Relaxed structures from a DFT study of these cases:
- a 2-atom In cluster on bare β-Si3N4(0001)
- a single In adatom on bare β-Si3N4(0001)
- a 3-atom In cluster on bare β-Si3N4(0001)
- a 4-atom In cluster on bare β-Si3N4(0001)
- a 5-atom In cluster on bare β-Si3N4(0001)
- a 6-atom In cluster on bare β-Si3N4(0001)

They can include metastable forms and reference structures, such as a clean host or a free molecule. Learned potentials proposed many of the starting structures, and made any amorphous part.

A slab (H18InN60Si45, net moment 1 μB), relaxed in r2SCAN+rVV10 with the first 60 atoms held:
124
Lattice="13.1581 0 0 -6.5791 11.3953 0 0 0 25.8" pbc="T T F"
H 10.907 0.976 2
H 6.859 1.36 2
H 1.971 1.461 2
H 4.328 4.775 2
H 0.28 5.159 2
H 8.55 5.26 2
H -2.251 8.573 2
H 6.859 8.957 2
H 1.971 9.058 2
H 4.547 1.866 2.36
H -0.658 2.726 2.36
H 9.269 3.005 2.36
H -2.032 5.664 2.36
H 5.922 6.525 2.36
H 2.69 6.803 2.36
H 4.547 9.463 2.36
H -0.657 10.323 2.36
H -3.889 10.601 2.36
N 8.772 0 3.197
Si 10.487 0.212 3.197
Si 7.731 1.379 3.197
Si 1.52 2.207 3.197
N -0.204 2.392 3.197
N 4.609 2.426 3.197
N 8.752 2.779 3.197
N 2.193 3.798 3.197
Si 3.908 4.011 3.197
Si 1.152 5.177 3.197
Si 8.099 6.006 3.197
N -1.97 6.225 3.197
N 6.376 6.19 3.197
N 2.173 6.577 3.197
N -4.386 7.597 3.197
Si -2.672 7.809 3.197
Si 7.731 8.975 3.197
Si 1.52 9.804 3.197
N -0.204 9.989 3.197
N 4.609 10.023 3.197
N -4.406 10.375 3.197
N 4.386 0 4.649
N 10.985 1.02 4.649
N 1.97 1.372 4.649
N 6.782 1.406 4.649
Si 5.059 1.591 4.649
Si -1.152 2.42 4.649
Si 9.251 3.586 4.649
N -2.193 3.798 4.649
N 4.406 4.818 4.649
N 0.203 5.205 4.649
N 8.549 5.171 4.649
Si -1.52 5.39 4.649
Si 5.427 6.218 4.649
Si 2.672 7.384 4.649
N 4.386 7.597 4.649
N -2.173 8.617 4.649
N 1.97 8.969 4.649
N 6.782 9.003 4.649
Si 5.059 9.188 4.649
Si -1.152 10.017 4.649
Si -3.908 11.183 4.649
Si 10.505 0.179 6.071
Si 7.746 1.392 6.067
Si 1.493 2.209 6.073
N -0.233 2.358 6.115
N 4.657 2.416 6.117
N 8.749 2.796 6.099
N 2.192 3.8 6.119
Si 3.927 3.988 6.077
Si 1.17 5.207 6.072
Si 8.06 6.002 6.105
N -1.922 6.212 6.117
N 6.343 6.163 6.109
N 2.153 6.624 6.115
N -4.378 7.595 6.117
Si -2.659 7.781 6.073
Si 7.749 8.995 6.073
Si 1.487 9.799 6.075
N -0.234 9.957 6.117
N 4.652 10.012 6.114
N -4.415 10.416 6.111
N 2.194 11.39 6.123
N 10.908 1.021 7.55
N 2.023 1.442 7.547
N 4.319 4.837 7.542
N 8.573 5.212 7.546
N 6.814 8.923 7.534
N 2.022 9.037 7.548
N 6.831 1.351 7.555
Si 5.081 1.578 7.641
Si -1.164 2.393 7.634
Si 9.241 3.626 7.569
N 10.966 3.789 7.608
N 0.238 5.133 7.553
Si -1.494 5.37 7.62
Si 2.681 7.41 7.636
N 4.386 7.593 7.583
N -2.225 8.594 7.559
Si 5.091 9.161 7.632
Si -1.174 9.996 7.644
Si -3.914 11.202 7.639
N -2.191 11.391 7.595
Si 5.434 6.211 7.651
Si 7.979 1.453 8.79
Si 1.343 2.364 8.795
Si 3.897 3.787 8.798
Si 1.395 5.266 8.791
Si -2.761 7.56 8.792
Si -5.198 9.033 8.78
Si 1.339 9.951 8.797
Si 3.889 11.35 8.792
N -0.242 2.392 9.043
N 4.654 2.398 9.044
N 8.82 2.811 9.021
Si 7.955 5.952 9.042
N -1.991 6.151 9.049
N 6.337 6.15 9.037
N 2.18 6.635 9.044
N -0.239 9.995 9.045
N 4.648 9.97 9.044
N -4.419 10.414 9.027
N 2.208 3.802 9.26
N 8.758 7.593 9.25
N 2.21 11.393 9.267
In 9.776 4.514 10.591

A slab (H18InN60Si45, net moment 1 μB), relaxed in PBEsol with the first 60 atoms held:
124
Lattice="13.1581 0 0 -6.5791 11.3953 0 0 0 25.8" pbc="T T F"
H 10.907 0.976 2
H 6.859 1.36 2
H 1.971 1.461 2
H 4.328 4.775 2
H 0.28 5.159 2
H 8.55 5.26 2
H -2.251 8.573 2
H 6.859 8.957 2
H 1.971 9.058 2
H 4.547 1.866 2.36
H -0.658 2.726 2.36
H 9.269 3.005 2.36
H -2.032 5.664 2.36
H 5.922 6.525 2.36
H 2.69 6.803 2.36
H 4.547 9.463 2.36
H -0.657 10.323 2.36
H -3.889 10.601 2.36
N 8.772 0 3.197
Si 10.487 0.212 3.197
Si 7.731 1.379 3.197
Si 1.52 2.207 3.197
N -0.204 2.392 3.197
N 4.609 2.426 3.197
N 8.752 2.779 3.197
N 2.193 3.798 3.197
Si 3.908 4.011 3.197
Si 1.152 5.177 3.197
Si 8.099 6.006 3.197
N -1.97 6.225 3.197
N 6.376 6.19 3.197
N 2.173 6.577 3.197
N -4.386 7.597 3.197
Si -2.672 7.809 3.197
Si 7.731 8.975 3.197
Si 1.52 9.804 3.197
N -0.204 9.989 3.197
N 4.609 10.023 3.197
N -4.406 10.375 3.197
N 4.386 0 4.649
N 10.985 1.02 4.649
N 1.97 1.372 4.649
N 6.782 1.406 4.649
Si 5.059 1.591 4.649
Si -1.152 2.42 4.649
Si 9.251 3.586 4.649
N -2.193 3.798 4.649
N 4.406 4.818 4.649
N 0.203 5.205 4.649
N 8.549 5.171 4.649
Si -1.52 5.39 4.649
Si 5.427 6.218 4.649
Si 2.672 7.384 4.649
N 4.386 7.597 4.649
N -2.173 8.617 4.649
N 1.97 8.969 4.649
N 6.782 9.003 4.649
Si 5.059 9.188 4.649
Si -1.152 10.017 4.649
Si -3.908 11.183 4.649
Si 10.505 0.183 6.079
Si 7.742 1.39 6.076
Si 1.497 2.206 6.082
N -0.232 2.356 6.121
N 4.657 2.417 6.123
N 8.748 2.796 6.105
N 2.192 3.8 6.134
Si 3.927 3.992 6.085
Si 1.166 5.205 6.08
Si 8.065 6 6.112
N -1.921 6.213 6.124
N 6.344 6.162 6.115
N 2.151 6.624 6.121
N -4.378 7.595 6.13
Si -2.657 7.785 6.081
Si 7.746 8.992 6.08
Si 1.49 9.796 6.083
N -0.234 9.955 6.124
N 4.653 10.014 6.12
N -4.417 10.415 6.117
N 2.194 11.389 6.139
N 6.806 8.916 7.543
N 10.907 1.029 7.56
N 6.824 1.347 7.565
N 2.031 1.438 7.557
Si -1.154 2.396 7.646
Si 9.24 3.618 7.582
N 10.967 3.788 7.62
N 4.318 4.846 7.551
N 0.232 5.129 7.564
N 8.578 5.21 7.558
Si -1.501 5.374 7.631
Si 2.68 7.4 7.647
N 4.386 7.592 7.592
N -2.223 8.598 7.57
N 2.03 9.034 7.558
Si 5.082 9.167 7.642
N -2.191 11.389 7.606
Si 5.073 1.583 7.652
Si 5.443 6.215 7.662
Si -1.164 9.999 7.656
Si -3.915 11.19 7.65
Si 7.978 1.449 8.803
Si 1.349 2.367 8.807
Si 3.899 3.791 8.813
Si 1.398 5.263 8.802
Si -2.771 7.559 8.803
Si -5.199 9.024 8.791
Si 1.343 9.953 8.81
Si 3.887 11.351 8.804
N 8.823 2.814 9.048
N -0.242 2.397 9.07
N 4.651 2.392 9.072
Si 7.96 5.937 9.066
N -1.993 6.146 9.076
N 6.333 6.151 9.065
N 2.184 6.638 9.072
N -0.242 10.002 9.073
N 4.647 9.963 9.072
N -4.414 10.41 9.053
N 2.211 3.802 9.296
N 8.752 7.585 9.287
N 2.211 11.393 9.304
In 9.804 4.532 10.592

A slab (H18InN60Si45, net moment 1 μB), relaxed in rev-vdW-DF2 with the first 60 atoms held:
124
Lattice="13.1581 0 0 -6.5791 11.3953 0 0 0 25.8" pbc="T T F"
H 10.907 0.976 2
H 6.859 1.36 2
H 1.971 1.461 2
H 4.328 4.775 2
H 0.28 5.159 2
H 8.55 5.26 2
H -2.251 8.573 2
H 6.859 8.957 2
H 1.971 9.058 2
H 4.547 1.866 2.36
H -0.658 2.726 2.36
H 9.269 3.005 2.36
H -2.032 5.664 2.36
H 5.922 6.525 2.36
H 2.69 6.803 2.36
H 4.547 9.463 2.36
H -0.657 10.323 2.36
H -3.889 10.601 2.36
N 8.772 0 3.197
Si 10.487 0.212 3.197
Si 7.731 1.379 3.197
Si 1.52 2.207 3.197
N -0.204 2.392 3.197
N 4.609 2.426 3.197
N 8.752 2.779 3.197
N 2.193 3.798 3.197
Si 3.908 4.011 3.197
Si 1.152 5.177 3.197
Si 8.099 6.006 3.197
N -1.97 6.225 3.197
N 6.376 6.19 3.197
N 2.173 6.577 3.197
N -4.386 7.597 3.197
Si -2.672 7.809 3.197
Si 7.731 8.975 3.197
Si 1.52 9.804 3.197
N -0.204 9.989 3.197
N 4.609 10.023 3.197
N -4.406 10.375 3.197
N 4.386 0 4.649
N 10.985 1.02 4.649
N 1.97 1.372 4.649
N 6.782 1.406 4.649
Si 5.059 1.591 4.649
Si -1.152 2.42 4.649
Si 9.251 3.586 4.649
N -2.193 3.798 4.649
N 4.406 4.818 4.649
N 0.203 5.205 4.649
N 8.549 5.171 4.649
Si -1.52 5.39 4.649
Si 5.427 6.218 4.649
Si 2.672 7.384 4.649
N 4.386 7.597 4.649
N -2.173 8.617 4.649
N 1.97 8.969 4.649
N 6.782 9.003 4.649
Si 5.059 9.188 4.649
Si -1.152 10.017 4.649
Si -3.908 11.183 4.649
Si 10.507 0.183 6.086
Si 7.742 1.392 6.082
Si 1.495 2.205 6.088
N -0.234 2.356 6.127
N 4.658 2.416 6.129
N 8.748 2.8 6.112
N 2.192 3.8 6.133
Si 3.928 3.991 6.091
Si 1.165 5.206 6.086
Si 8.064 5.998 6.119
N -1.92 6.212 6.129
N 6.342 6.161 6.122
N 2.152 6.626 6.126
N -4.378 7.595 6.131
Si -2.657 7.785 6.087
Si 7.745 8.994 6.086
Si 1.489 9.796 6.089
N -0.236 9.956 6.13
N 4.655 10.012 6.126
N -4.417 10.418 6.124
N 2.194 11.39 6.137
N 10.908 1.023 7.573
N 6.827 1.348 7.575
N 2.023 1.442 7.57
Si 9.238 3.621 7.597
N 10.966 3.789 7.627
N 4.32 4.839 7.564
N 0.237 5.132 7.575
N 8.573 5.213 7.574
Si -1.497 5.376 7.643
N 4.385 7.594 7.599
N -2.226 8.597 7.58
N 6.812 8.921 7.557
N 2.022 9.035 7.57
N -2.193 11.391 7.613
Si 5.078 1.583 7.662
Si -1.159 2.394 7.656
Si 5.438 6.212 7.671
Si 2.676 7.405 7.656
Si 5.087 9.167 7.652
Si -1.169 9.997 7.665
Si -3.918 11.197 7.661
Si 7.961 1.45 8.836
Si 1.348 2.354 8.841
Si 3.907 3.799 8.846
Si 1.383 5.268 8.837
Si -2.753 7.571 8.838
Si -5.21 9.031 8.826
Si 1.343 9.937 8.844
Si 3.895 11.36 8.838
N -0.248 2.4 9.087
N 4.652 2.389 9.087
N 8.823 2.809 9.063
Si 7.956 5.94 9.086
N -1.982 6.151 9.091
N 6.329 6.163 9.08
N 2.189 6.638 9.087
N -0.247 10.004 9.088
N 4.644 9.96 9.087
N -4.412 10.415 9.07
N 2.209 3.803 9.311
N 8.757 7.589 9.304
N 2.208 11.39 9.318
In 9.817 4.489 10.706

A slab (H18In2N60Si45), relaxed in r2SCAN+rVV10 with the first 60 atoms held:
125
Lattice="13.1581 0 0 -6.5791 11.3953 0 0 0 25.8" pbc="T T F"
H 10.907 0.976 2
H 6.859 1.36 2
H 1.971 1.461 2
H 4.328 4.775 2
H 0.28 5.159 2
H 8.55 5.26 2
H -2.251 8.573 2
H 6.859 8.957 2
H 1.971 9.058 2
H 4.547 1.866 2.36
H -0.658 2.726 2.36
H 9.269 3.005 2.36
H -2.032 5.664 2.36
H 5.922 6.525 2.36
H 2.69 6.803 2.36
H 4.547 9.463 2.36
H -0.657 10.323 2.36
H -3.889 10.601 2.36
N 8.772 0 3.197
Si 10.487 0.212 3.197
Si 7.731 1.379 3.197
Si 1.52 2.207 3.197
N -0.204 2.392 3.197
N 4.609 2.426 3.197
N 8.752 2.779 3.197
N 2.193 3.798 3.197
Si 3.908 4.011 3.197
Si 1.152 5.177 3.197
Si 8.099 6.006 3.197
N -1.97 6.225 3.197
N 6.376 6.19 3.197
N 2.173 6.577 3.197
N -4.386 7.597 3.197
Si -2.672 7.809 3.197
Si 7.731 8.975 3.197
Si 1.52 9.804 3.197
N -0.204 9.989 3.197
N 4.609 10.023 3.197
N -4.406 10.375 3.197
N 4.386 0 4.649
N 10.985 1.02 4.649
N 1.97 1.372 4.649
N 6.782 1.406 4.649
Si 5.059 1.591 4.649
Si -1.152 2.42 4.649
Si 9.251 3.586 4.649
N -2.193 3.798 4.649
N 4.406 4.818 4.649
N 0.203 5.205 4.649
N 8.549 5.171 4.649
Si -1.52 5.39 4.649
Si 5.427 6.218 4.649
Si 2.672 7.384 4.649
N 4.386 7.597 4.649
N -2.173 8.617 4.649
N 1.97 8.969 4.649
N 6.782 9.003 4.649
Si 5.059 9.188 4.649
Si -1.152 10.017 4.649
Si -3.908 11.183 4.649
Si 10.509 0.177 6.07
Si 7.746 1.382 6.063
Si 1.495 2.213 6.069
N -0.237 2.357 6.12
N 4.649 2.414 6.113
N 8.751 2.791 6.098
N 2.186 3.795 6.12
Si 3.918 3.993 6.076
Si 1.165 5.215 6.109
Si 8.053 6.001 6.107
N -1.952 6.215 6.098
N 6.343 6.17 6.108
N 2.161 6.621 6.111
N -4.384 7.595 6.124
Si -2.671 7.79 6.068
Si 7.743 8.996 6.074
Si 1.49 9.79 6.079
N -0.235 9.959 6.119
N 4.656 10.015 6.115
N -4.414 10.413 6.113
N 2.199 11.388 6.126
N 6.829 1.343 7.546
N 4.327 4.844 7.525
N 6.808 8.926 7.533
N 2.03 9.029 7.542
N 4.383 -0.001 7.602
N 10.918 1.02 7.56
N 1.982 1.426 7.551
Si 5.076 1.589 7.64
Si -1.171 2.4 7.617
Si 9.224 3.624 7.559
N 10.956 3.794 7.63
N 0.225 5.168 7.559
N 8.552 5.204 7.555
Si -1.483 5.384 7.561
Si 5.425 6.215 7.649
N 4.38 7.594 7.583
N -2.224 8.587 7.56
Si 5.082 9.152 7.632
Si -1.175 10 7.646
Si -3.919 11.197 7.643
Si 2.669 7.373 7.656
Si 7.966 1.42 8.784
Si 1.391 2.419 8.78
Si 3.886 3.805 8.78
Si -2.786 7.559 8.784
Si -5.211 9.029 8.781
Si 1.339 9.908 8.803
Si 3.88 11.333 8.788
N 4.676 2.426 9.033
N -0.227 2.465 9.049
N 8.807 2.789 9.017
N -2.023 6.133 9.013
N 6.318 6.152 9.043
N 2.137 6.649 9.049
N -0.241 9.993 9.047
N -4.415 10.401 9.031
Si 1.186 5.326 9.068
Si 7.931 5.944 9.065
N 4.659 9.968 9.05
N 2.234 3.817 9.244
N 8.742 7.587 9.258
N 2.204 11.372 9.269
In -0.816 4.373 10.463
In 9.536 4.458 10.505

A slab (H18In2N60Si45), relaxed in PBEsol with the first 60 atoms held:
125
Lattice="13.1581 0 0 -6.5791 11.3953 0 0 0 25.8" pbc="T T F"
H 10.907 0.976 2
H 6.859 1.36 2
H 1.971 1.461 2
H 4.328 4.775 2
H 0.28 5.159 2
H 8.55 5.26 2
H -2.251 8.573 2
H 6.859 8.957 2
H 1.971 9.058 2
H 4.547 1.866 2.36
H -0.658 2.726 2.36
H 9.269 3.005 2.36
H -2.032 5.664 2.36
H 5.922 6.525 2.36
H 2.69 6.803 2.36
H 4.547 9.463 2.36
H -0.657 10.323 2.36
H -3.889 10.601 2.36
N 8.772 0 3.197
Si 10.487 0.212 3.197
Si 7.731 1.379 3.197
Si 1.52 2.207 3.197
N -0.204 2.392 3.197
N 4.609 2.426 3.197
N 8.752 2.779 3.197
N 2.193 3.798 3.197
Si 3.908 4.011 3.197
Si 1.152 5.177 3.197
Si 8.099 6.006 3.197
N -1.97 6.225 3.197
N 6.376 6.19 3.197
N 2.173 6.577 3.197
N -4.386 7.597 3.197
Si -2.672 7.809 3.197
Si 7.731 8.975 3.197
Si 1.52 9.804 3.197
N -0.204 9.989 3.197
N 4.609 10.023 3.197
N -4.406 10.375 3.197
N 4.386 0 4.649
N 10.985 1.02 4.649
N 1.97 1.372 4.649
N 6.782 1.406 4.649
Si 5.059 1.591 4.649
Si -1.152 2.42 4.649
Si 9.251 3.586 4.649
N -2.193 3.798 4.649
N 4.406 4.818 4.649
N 0.203 5.205 4.649
N 8.549 5.171 4.649
Si -1.52 5.39 4.649
Si 5.427 6.218 4.649
Si 2.672 7.384 4.649
N 4.386 7.597 4.649
N -2.173 8.617 4.649
N 1.97 8.969 4.649
N 6.782 9.003 4.649
Si 5.059 9.188 4.649
Si -1.152 10.017 4.649
Si -3.908 11.183 4.649
Si 10.509 0.181 6.079
Si 7.741 1.38 6.072
Si 1.498 2.21 6.077
N -0.236 2.356 6.126
N 4.647 2.415 6.119
N 8.749 2.79 6.105
N 2.185 3.794 6.132
Si 3.917 3.997 6.083
Si 1.161 5.213 6.116
Si 8.058 5.999 6.114
N -1.952 6.215 6.105
N 6.345 6.17 6.114
N 2.159 6.62 6.117
N -4.383 7.596 6.137
Si -2.669 7.795 6.077
Si 7.74 8.994 6.081
Si 1.493 9.789 6.087
N -0.234 9.958 6.126
N 4.657 10.017 6.12
N -4.414 10.412 6.119
N 2.199 11.388 6.141
N 4.325 4.855 7.532
N 6.801 8.919 7.541
N 4.382 -0.001 7.613
N 10.916 1.026 7.571
N 6.82 1.34 7.556
N 1.986 1.422 7.562
Si -1.163 2.404 7.629
Si 9.223 3.617 7.572
N 10.955 3.792 7.642
N 0.224 5.164 7.571
N 8.556 5.204 7.567
Si -1.488 5.384 7.574
N 4.38 7.593 7.591
N -2.222 8.591 7.572
N 2.04 9.025 7.55
Si 5.073 9.157 7.641
Si 5.066 1.595 7.652
Si 5.435 6.221 7.66
Si 2.669 7.362 7.667
Si -1.166 10.004 7.657
Si -3.921 11.187 7.655
Si 7.963 1.412 8.797
Si 1.398 2.428 8.79
Si 3.884 3.812 8.792
Si -2.795 7.558 8.796
Si 7.945 9.022 8.792
Si 1.343 9.904 8.817
Si 3.876 11.331 8.799
N 8.807 2.787 9.04
N -2.024 6.129 9.04
N 4.668 2.423 9.058
N -0.226 2.464 9.073
Si 1.178 5.329 9.086
Si 7.933 5.936 9.083
N 6.312 6.15 9.072
N 2.135 6.658 9.078
N -0.243 10.002 9.074
N 4.659 9.96 9.078
N -4.408 10.396 9.057
N 2.233 3.829 9.279
N 8.734 7.58 9.295
N 2.203 11.367 9.305
In -0.817 4.371 10.483
In 9.538 4.452 10.524

A slab (H18In2N60Si45), relaxed in rev-vdW-DF2 with the first 60 atoms held:
125
Lattice="13.1581 0 0 -6.5791 11.3953 0 0 0 25.8" pbc="T T F"
H 10.907 0.976 2
H 6.859 1.36 2
H 1.971 1.461 2
H 4.328 4.775 2
H 0.28 5.159 2
H 8.55 5.26 2
H -2.251 8.573 2
H 6.859 8.957 2
H 1.971 9.058 2
H 4.547 1.866 2.36
H -0.658 2.726 2.36
H 9.269 3.005 2.36
H -2.032 5.664 2.36
H 5.922 6.525 2.36
H 2.69 6.803 2.36
H 4.547 9.463 2.36
H -0.657 10.323 2.36
H -3.889 10.601 2.36
N 8.772 0 3.197
Si 10.487 0.212 3.197
Si 7.731 1.379 3.197
Si 1.52 2.207 3.197
N -0.204 2.392 3.197
N 4.609 2.426 3.197
N 8.752 2.779 3.197
N 2.193 3.798 3.197
Si 3.908 4.011 3.197
Si 1.152 5.177 3.197
Si 8.099 6.006 3.197
N -1.97 6.225 3.197
N 6.376 6.19 3.197
N 2.173 6.577 3.197
N -4.386 7.597 3.197
Si -2.672 7.809 3.197
Si 7.731 8.975 3.197
Si 1.52 9.804 3.197
N -0.204 9.989 3.197
N 4.609 10.023 3.197
N -4.406 10.375 3.197
N 4.386 0 4.649
N 10.985 1.02 4.649
N 1.97 1.372 4.649
N 6.782 1.406 4.649
Si 5.059 1.591 4.649
Si -1.152 2.42 4.649
Si 9.251 3.586 4.649
N -2.193 3.798 4.649
N 4.406 4.818 4.649
N 0.203 5.205 4.649
N 8.549 5.171 4.649
Si -1.52 5.39 4.649
Si 5.427 6.218 4.649
Si 2.672 7.384 4.649
N 4.386 7.597 4.649
N -2.173 8.617 4.649
N 1.97 8.969 4.649
N 6.782 9.003 4.649
Si 5.059 9.188 4.649
Si -1.152 10.017 4.649
Si -3.908 11.183 4.649
Si 10.51 0.182 6.086
Si 7.742 1.383 6.077
Si 1.497 2.21 6.083
N -0.238 2.355 6.132
N 4.651 2.416 6.125
N 8.749 2.795 6.111
N 2.184 3.796 6.133
Si 3.918 3.997 6.088
Si 1.159 5.214 6.122
Si 8.059 5.996 6.12
N -1.948 6.213 6.112
N 6.344 6.17 6.12
N 2.159 6.621 6.123
N -4.383 7.594 6.139
Si -2.666 7.792 6.083
Si 7.74 8.995 6.087
Si 1.492 9.79 6.092
N -0.236 9.957 6.131
N 4.658 10.015 6.126
N -4.417 10.415 6.125
N 2.2 11.39 6.144
N 4.324 4.849 7.544
N 4.383 -0.001 7.621
N 10.921 1.019 7.584
N 6.825 1.338 7.565
N 1.987 1.427 7.572
Si -1.163 2.401 7.642
Si 9.222 3.617 7.589
N 0.228 5.169 7.588
N 8.549 5.203 7.584
Si -1.487 5.385 7.592
N 4.381 7.595 7.597
N -2.224 8.589 7.584
N 6.806 8.926 7.554
N 2.034 9.029 7.56
Si 5.078 9.159 7.65
Si 5.074 1.593 7.66
N 10.957 3.792 7.653
Si 5.43 6.217 7.668
Si 2.667 7.372 7.674
Si -1.168 10 7.667
Si -3.922 11.194 7.664
Si 7.947 1.41 8.831
Si 1.403 2.414 8.824
Si 3.901 3.819 8.826
Si -2.785 7.571 8.832
Si 7.931 9.033 8.826
Si 3.888 11.341 8.836
Si 1.347 9.884 8.854
N 4.676 2.419 9.074
N -0.224 2.463 9.089
N 8.811 2.778 9.056
Si 1.184 5.338 9.103
Si 7.924 5.938 9.099
N -2.026 6.131 9.06
N 6.301 6.148 9.089
N 2.138 6.671 9.094
N -0.244 10.003 9.089
N 4.658 9.956 9.094
N -4.405 10.402 9.073
N 2.238 3.829 9.292
N 8.732 7.585 9.308
N 2.204 11.363 9.32
In -0.808 4.384 10.559
In 9.507 4.445 10.604

A slab (H18In3N60Si45, net moment 1 μB), relaxed in r2SCAN+rVV10 with the first 60 atoms held:
126
Lattice="13.1581 0 0 -6.5791 11.3953 0 0 0 25.8" pbc="T T F"
H 10.907 0.976 2
H 6.859 1.36 2
H 1.971 1.461 2
H 4.328 4.775 2
H 0.28 5.159 2
H 8.55 5.26 2
H -2.251 8.573 2
H 6.859 8.957 2
H 1.971 9.058 2
H 4.547 1.866 2.36
H -0.658 2.726 2.36
H 9.269 3.005 2.36
H -2.032 5.664 2.36
H 5.922 6.525 2.36
H 2.69 6.803 2.36
H 4.547 9.463 2.36
H -0.657 10.323 2.36
H -3.889 10.601 2.36
N 8.772 0 3.197
Si 10.487 0.212 3.197
Si 7.731 1.379 3.197
Si 1.52 2.207 3.197
N -0.204 2.392 3.197
N 4.609 2.426 3.197
N 8.752 2.779 3.197
N 2.193 3.798 3.197
Si 3.908 4.011 3.197
Si 1.152 5.177 3.197
Si 8.099 6.006 3.197
N -1.97 6.225 3.197
N 6.376 6.19 3.197
N 2.173 6.577 3.197
N -4.386 7.597 3.197
Si -2.672 7.809 3.197
Si 7.731 8.975 3.197
Si 1.52 9.804 3.197
N -0.204 9.989 3.197
N 4.609 10.023 3.197
N -4.406 10.375 3.197
N 4.386 0 4.649
N 10.985 1.02 4.649
N 1.97 1.372 4.649
N 6.782 1.406 4.649
Si 5.059 1.591 4.649
Si -1.152 2.42 4.649
Si 9.251 3.586 4.649
N -2.193 3.798 4.649
N 4.406 4.818 4.649
N 0.203 5.205 4.649
N 8.549 5.171 4.649
Si -1.52 5.39 4.649
Si 5.427 6.218 4.649
Si 2.672 7.384 4.649
N 4.386 7.597 4.649
N -2.173 8.617 4.649
N 1.97 8.969 4.649
N 6.782 9.003 4.649
Si 5.059 9.188 4.649
Si -1.152 10.017 4.649
Si -3.908 11.183 4.649
Si 10.482 0.198 6.065
Si 7.736 1.402 6.077
Si 1.495 2.202 6.075
N -0.235 2.365 6.115
N 4.653 2.417 6.11
N 8.742 2.819 6.115
N 2.194 3.801 6.125
Si 3.932 3.976 6.104
Si 1.169 5.188 6.062
Si 8.086 6.014 6.066
N -1.933 6.212 6.115
N 6.359 6.174 6.103
N 2.171 6.605 6.115
N -4.387 7.595 6.124
Si -2.655 7.793 6.074
Si 7.75 9.013 6.102
Si 1.478 9.799 6.104
N -0.232 9.957 6.107
N 4.627 10.017 6.102
N -4.414 10.413 6.106
N 2.191 11.393 6.125
N 6.801 1.322 7.531
N 2.028 1.421 7.523
N 0.243 5.154 7.544
N -2.251 8.644 7.527
N 4.384 0.005 7.564
N 10.918 1.003 7.552
Si 5.06 1.584 7.645
Si -1.166 2.404 7.644
Si 9.238 3.6 7.647
N 10.961 3.799 7.612
N 4.356 4.816 7.565
N 8.557 5.231 7.558
Si -1.506 5.389 7.643
Si 5.403 6.186 7.561
Si 2.661 7.429 7.586
N 4.39 7.598 7.641
N 1.994 9.014 7.568
N 6.812 8.967 7.557
Si 5.104 9.189 7.559
Si -1.165 10.027 7.632
Si -3.899 11.183 7.639
Si 7.924 1.44 8.786
Si 1.36 2.317 8.783
Si 1.399 5.151 8.763
Si 7.956 6.227 8.781
Si -2.711 7.611 8.778
Si 3.798 11.378 8.783
N -0.227 2.361 9.034
N 4.676 2.393 9.045
N 8.741 2.8 9.036
Si 4.02 3.876 9.042
N -1.924 6.232 9.034
N 6.333 6.253 9.023
N 2.215 6.559 9.033
Si 7.787 9.146 9.042
Si 1.347 9.787 9.022
N -0.266 9.981 9.031
N 4.61 9.98 9.018
N -4.4 10.446 9.041
N 2.205 3.747 9.254
N -4.367 7.627 9.257
N 2.168 11.389 9.268
In 5.676 8.61 10.511
In 4.498 5.971 10.554
In 1.966 7.944 10.899
